Calculated properties

first transition state in the aqueous cleavage of the Si-O bond of Si(CH3)(OH)2-OSiH3 (a cluster model of a low-k organosilicate) by HF with H3O⁺, 3 further explicit waters, etchant at 1 mol/L, its parts already together, associative path; at this point: Si-F forms and 3 H transfers / B3LYP-D4/C-PCM / internuclear distance of the scissile Si–O bond to the leaving group 1.618 angstrom / modulus of the imaginary frequency ω_i 255 cm^-1 / length of the forming Si–F bond 2.272 angstrom / entering group–reaction centre–leaving group angle 83 deg
amorphous HfO2 surface bearing 6.7 OH groups per nm², (cyclopentadienyl)tris(dimethylamido)hafnium adsorbed on a full inhibitor layer of trimethoxy(propyl)silane (bound by Si(nPr)(OMe)3 + H* → SiC5H13O2* + CH4O; 2.5 per nm²), in-plane cell area 1.19 nm² / r²SCAN+rVV10 (remark: not checked against measurements; one patch of a glass that a learned potential made) / adsorption energy for molecular (undissociated) adsorption, negative if favourable -0.72 eV
fluorinated α-Al2O3(0001), with 15.3 F per nm², ligand transfer F* + GeCl4 → Cl* + GeFCl3, which hands Cl to a top Al atom (originally bonded to 3 O and 3 F), 1.37 nm² cell / r²SCAN+rVV10 (remark: not checked against measurements; a surface atom is also pulled from its site; the product has a lower form) / net reaction energy including product desorption, relative to the separated reactants 2.94 eV / energy to desorb the gaseous product 0.72 eV
the reaction CH3C(C)CH* → CH3CC* + CH* on Si-terminated Mo5Si3(110) / RPBE//rev-vdW-DF2 / forward barrier E_a,fwd, referenced to the adsorbed reactant 0.82 eV
Co (space group Fm-3m), interstitial O, ferromagnetic, under 1 bar each of H2O and H2, if no compound forms / PBEsol on rescaled RPBE geometries (remark: the same calculation in RPBE missed its lab check on heats of solution) / base-10 logarithm of the solid solubility of oxygen at 100 °C in atoms per matrix atom -29.5 / base-10 logarithm of the solid solubility of oxygen at 400 °C in atoms per matrix atom -17.2 / base-10 logarithm of the solid solubility of oxygen at 800 °C in atoms per matrix atom -11.4
the gas-phase dissociative electron attachment e⁻ + ZrF(NMe2) → ZrF + NMe2⁻ / PBE0-D3(BJ)//ωB97X-D3(BJ) (remark: not checked against measurements; a ground state's spin is unsure) / thermochemical onset at 0 K 3.59 eV
reaction Ru(tmm)(CO)3* → Ru(CO)3* + tmm* on Ru(0001) precovered with 3.1 tmm per nm², 1.59 nm² cell, tmm: trimethylenemethane / RPBE//rev-vdW-DF2 (remark: only an estimate, as no saddle converged; the reactant is unbound in this method, so this means little) / forward barrier E_a,fwd, referenced to the adsorbed reactant 5.64 eV
reaction of the F⁻ anion with YCl2(H2O)–OY(OH)2(H2O) (model compound for Y2O3) that cleaves the Y–O linkage in water, pathway with the entering group first bound to the metal, at 1 M etchant with 3 more explicit waters / r²SCAN-D4/SMD//B3LYP-D4 (remark: this method missed its lab check; the change with temperature is unreliable; the metal has fewer neighbors than in many solids, so may react far more easily than its film; the metal may hold too few waters; ωB97M-V's barriers on metals are below measured ones; forms with a further bridge, which can be much lower, were left out) / log10 of the per-bond transition state theory rate in s⁻¹ at 80 °C in 1 M etchant 5.9
OH/H-terminated AlN(10-10) (one OH on each top-layer Al, one H on each top-layer N), surface O atom (bonded to H and Al; accepting an H bond from N; level with the surface's top heavy atom; one of 6 alike) / r²SCAN ΔSCF on r²SCAN+rVV10 geometries (remark: its lab check passed, but had no case like this; the surface is metastable, as it has a lower form) / O 1s core ionization energy (vacuum-level reference, calibrated using one measured peak) 536.44 eV
gas-phase reaction TiBr4 + HF → TiFBr3 + HBr / PBE0-D3(BJ) (remark: not checked against measurements; the barrier from the reactants' complex may be much higher) / ΔH‡ (298 K), one step, relative to separated reactants 31.4 kJ mol⁻¹ / entropic term ΔS‡ of the one-step barrier at 298 K and 1 bar, measured from separated reactants -126 J/(mol K)
As2Se3 (diarsenic triselenide) (space group C2/m, #12), Zr-on-As substitution, 4i Wyckoff site, 6 Se neighbours, mean distance 2.68 Å / r²SCAN+rVV10 with HSE06 band edges (remark: less sure for a partly filled d or f shell; this method missed its lab check) / trap level E_t − E_v (1-/1+) 0.80 eV / trap depth E_c − E_t (1-/1+) 0.26 eV
CH2NC adsorbed on the Ir(111) surface / optB88-vdW//rev-vdW-DF2 (remark: the same calculation in rev-vdW-DF2 missed its lab check) / ΔE_f (vs. CH4(g), NH3(g), H2(g)) 2.71 eV
gaseous Ga(allyl)3⁻, doublet, anion of: tris(allyl)gallium / ωB97X-D3(BJ) / Hirshfeld charge on Ga 0.15 e / least positive Hirshfeld charge on one allyl ligand -0.39 e / most positive Hirshfeld charge on one allyl ligand -0.38 e / Hirshfeld spin population on the Ga atom 0.69 / lowest Hirshfeld spin population on one allyl ligand 0.10 / highest Hirshfeld spin population on one allyl ligand 0.11
α-cristobalite SiO2(101) surface with 4.9 single silanol groups per nm², band of the Si-O stretch of O bonded to Mo and Si (mixed with the Mo-O stretch of O bonded to Mo and Si; motion of the slab's own bonds; one mode per cell) at the reacting site after the step O-H* + MoOCl4 → O-MoOCl3* + HCl, 1.6 nm² per periodic cell / r²SCAN+rVV10 (remark: the product may have lower forms) / mean length of the bonds involved in the stretch 1.656 angstrom / Cartesian interatomic force constant along the bond 16.0 eV/Å² / relative contribution of the named vibration to the band 28 %
the (20-23)[1-210] symmetric tilt grain boundary in hcp Zr / DFT (r2SCAN) (remark: not checked against measurements; r2SCAN puts another bulk phase lower; may depend on the cell's size) / reversible work of separation into plain, relaxed crystal faces 2.97 J m-2
bixbyite In2O3 (space group Ia-3), vacancy of In, on the In site with 6 O neighbours at a mean 2.18 Å, net spin 1 μB at charge -2 and 0 μB at charge -3, in a metastable form at charge -2 / HISS (remark: one charge is never the lowest (negative U); such barriers missed their lab check, and real ones can be far lower) / classical thermal barrier for electron capture from the 1D configuration-coordinate model, starting charge state -2 0.00 eV / Marcus barrier for electron capture in charge state -2 0.00 eV